Computed values

With DD-RSH-CAM, we obtain for vanadium (V, which isn't a vacancy) on Ta's site in ferroelectric LiTaO3 (space group R3c) (remark: this charge state isn't settled) a distance from the V atom to its nearest neighbour, O (charge -1) of 1.73 Å, a displacement of the V atom from the lattice site (charge -1) of 0.07 Å, a distance from the V atom to its nearest neighbour, O (charge -2) of 1.98 Å, a displacement of the V atom from the lattice site (charge -2) of 0.04 Å, a distance from the V atom to its nearest neighbour, O (charge -3) of 2.09 Å and a displacement of the V atom from the lattice site (charge -3) of 0.08 Å.
Calculations on vanadium (V, which isn't a vacancy) on W's site in WO3 (space group P21/c) with r²SCAN (remark: this charge state isn't settled) yield a distance from the V atom to its nearest neighbour, O (charge +3) of 1.66 Å, a displacement of the V atom from the lattice site (charge +3) of 0.70 Å, a distance from the V atom to its nearest neighbour, O (charge +2) of 1.67 Å, a displacement of the V atom from the lattice site (charge +2) of 0.55 Å, a distance from the V atom to its nearest neighbour, O (charge -1) of 1.66 Å and a displacement of the V atom from the lattice site (charge -1) of 0.19 Å.
With r²SCAN, we obtain for vanadium incorporated on the Ti sublattice in PZT 50/50 (space group R3m) a distance from the V atom to its nearest neighbour, O (charge 0) of 1.74 Å, a displacement of the V atom from the lattice site (charge 0) of 0.08 Å, a distance from the V atom to its nearest neighbour, O (charge -1) of 1.99 Å, a displacement of the V atom from the lattice site (charge -1) of 0.07 Å, a distance from the V atom to its nearest neighbour, O (charge -2) of 2.05 Å and a displacement of the V atom from the lattice site (charge -2) of 0.10 Å.
Calculations on vanadium incorporated on the Hf sublattice in hafnia (space group P4_2/nmc) with HSE06 (remark: this charge state isn't settled) yield a distance from the V atom to its nearest neighbour, O (charge +1) of 1.73 Å, a displacement of the V atom from the lattice site (charge +1) of 0.00 Å, a distance from the V atom to its nearest neighbour, O (charge 0) of 1.82 Å, a displacement of the V atom from the lattice site (charge 0) of 0.04 Å, a distance from the V atom to its nearest neighbour, O (charge -1) of 1.98 Å and a displacement of the V atom from the lattice site (charge -1) of 0.02 Å.